- a single Cu adatom on Cu(100) under 3% of biaxial tension: RPBE (remark: not checked against measurements) minimum activation energy for surface diffusion by hopping 0.560 eV, adatom–substrate atom exchange barrier 0.528 eV